ZnO/Mg0.1875Cd0.0625Zn0.75O heterostructure, (0001) orientation, at the in-plane lattice constant of ZnO
functional: HSE06 with spin–orbit coupling
remark: this method failed a lab check: barrier for holes
ΔEv (ZnO relative to Mg0.1875Cd0.0625Zn0.75O): 0.156 eV